First-principles data

r2SCAN with semicore states gives a Zn atom (bonded to 4 O at 1.89 to 2.14 Å) in amorphous InGaZnO4 with a low mass density of 5.24 g cm⁻³ (defect-free, quenched sample 6) (remark: such values missed their lab check; a learned potential made the glass) a QCC C_Q for Zn-67 of 26.9 MHz.